compound & space group & case & theory & result & lab value \\
\hline
rhombohedral AlBP2 & R3m & -1% uniaxial strain along [11-20] & DFT-PBEsol & a-axis length 3.504 Å; c-axis lattice parameter 17.90 Å; ρ 2.627 g/cm3; nearest-neighbor distance averaged over all atoms 2.073 Å; minimum first-shell distance around B 1.966 Å; longest B–neighbour distance in the first coordination sphere 2.117 Å & - \\
antifluorite Mg2Ge & Fm-3m & - & DFT-PBEsol & a-axis length 6.359 Å; ρ 3.131 g/cm3; nearest-neighbor distance averaged over all atoms 2.754 Å & a = 6.38 Å (300 K), density 3.086 g/cm³ \\
tetragonal CsBr2F & P4/mmm & +1% biaxial strain in the (001) plane & DFT-r2SCAN & a-axis length 4.314 Å; c-axis lattice parameter 7.314 Å; ρ 3.804 g/cm3; nearest-neighbor distance averaged over all atoms 2.566 Å; minimum first-shell distance around F 2.471 Å; longest F–neighbour distance in the first coordination sphere 2.471 Å & - \\
orthorhombic BeCdSeTe & Pmm2 & - & DFT-PBEsol & a-axis length 4.022 Å; cell length b 4.110 Å; c-axis lattice parameter 6.005 Å; ρ 5.487 g/cm3; nearest-neighbor distance averaged over all atoms 2.425 Å & - \\